Computed values

Calculations on ordered Zn₀.₅Cd₀.₅O [Cm, No. 8] (+2% biaxial strain in the (010) plane) with RPBE (remark: doubtful: the gap is so narrow that the bands may be crossed or inverted) yield a calculated smallest direct gap of 0.107 eV.